formula & space group & case & method & remark & result \\
\hline
ordered W$_{0.5}$Mo$_{1.5}$N & Imm2 & under biaxial strain of +1.6% in the (100) plane & PET-OMat-S (machine-learned potential) & - & energy relative to the unstrained structure 12.22 meV per atom; ⟨σ$_∥$⟩ (tension positive) 9.472 GPa \\
LiC & Immm & under biaxial strain of -2% in the (001) plane & MACE-MPA-0 (machine-learned potential) & - & energy relative to the unstrained structure 4.432 meV per atom; ⟨σ$_∥$⟩ (tension positive) -3.067 GPa \\
ordered HfS$_{1.5}$Se$_{0.5}$ & - & two-dimensional (2D) nanosheet, in-plane uniaxial ε = +1.5%, ⊥ shortest lattice translation & RPBE & - & energy relative to the unstrained structure 1.851 meV per atom; σ$_{2D}$ (uniaxial, tensile positive) 1.050 N/m \\
Ba$_2$TiSnO$_6$ & Amm2 & uniaxial strain ε = +0.8% along [100] & rigid-ion Morse (force field) & doubtful & energy relative to the unstrained structure 0.473 meV per atom; axial stress under uniaxial loading (tensile positive) 1.385 GPa \\
Li$_8$HfO$_6$ & R-3 & uniaxial strain ε = +2% along [0001] & MACE-MPA-0 (machine-learned potential) & - & energy relative to the unstrained structure 1.779 meV per atom; axial stress under uniaxial loading (tensile positive) 3.100 GPa \\
Ge3Si & P-3m1 & +1.6% uniaxial strain along [0001], other dimensions held & GFN1-xTB (tight binding) & - & energy relative to the unstrained structure 2.486 meV per atom; axial stress under uniaxial loading (tensile positive) 2.062 GPa \\
rubidium hexafluoroantimonate & R-3 & under biaxial strain of +2.4% in the (10-10) plane & GGA-PBEsol & - & energy relative to the unstrained structure 0.319 meV per atom; ⟨σ$_∥$⟩ (tension positive) 0.608 GPa \\
spinel MgGa2O4 & Fd-3m & -2% biaxial strain in the (001) plane & GGA-PBE & - & energy relative to the unstrained structure 5.739 meV per atom; ⟨σ$_∥$⟩ (tension positive) -4.203 GPa \\
MgCdZnS$_3$ & P3m1 & under biaxial strain of +2.4% in the (0001) plane & PET-OMat-S+D3(BJ) (machine-learned potential) & - & energy relative to the unstrained structure 8.505 meV per atom; ⟨σ$_∥$⟩ (tension positive) 2.487 GPa \\
ordered Mg$_{0.75}$Zn$_{0.25}$O & Pm-3m & sheared by +1.2% between the [001] and [110] axes & rigid-ion Morse (force field) & - & energy relative to the unstrained structure 0.463 meV per atom; stress in shear 1.313 GPa \\
gallium antimonide & - & uniaxial strain ε = -3% along [111] & GGA-PBEsol & - & energy relative to the unstrained structure 7.551 meV per atom; axial stress under uniaxial loading (tensile positive) -2.780 GPa \\
W5MoN6 & P3m1 & +3.38% shear strain between [0001] and [1-100] & PET-OMAD-S (machine-learned potential) & - & energy relative to the unstrained structure 2.893 meV per atom; stress in shear 2.406 GPa \\
ordered W$_{0.5}$Mo$_{0.5}$ & Ama2 & under biaxial strain of +2.4% in the (010) plane & EAM (force field) & - & energy relative to the unstrained structure 26.27 meV per atom; ⟨σ$_∥$⟩ (tension positive) 10.46 GPa \\
selenium & P3$_1$21 & under biaxial strain of -3% in the (0001) plane & PBE+D3(BJ) & - & energy relative to the unstrained structure 4.753 meV per atom; ⟨σ$_∥$⟩ (tension positive) -1.123 GPa \\
ordered Sn$_{0.5}$Si$_{0.5}$O$_2$ & P-42$_1$m & under biaxial strain of +1.5% in the (001) plane & rigid-ion Morse (force field) & - & energy relative to the unstrained structure 5.983 meV per atom; ⟨σ$_∥$⟩ (tension positive) 6.064 GPa \\
Mn$_3$AlC & Pm-3m & uniaxial strain ε = -2.4% along [110] & MACE-MPA-0 (machine-learned potential) & - & energy relative to the unstrained structure 5.047 meV per atom; axial stress under uniaxial loading (tensile positive) -5.979 GPa \\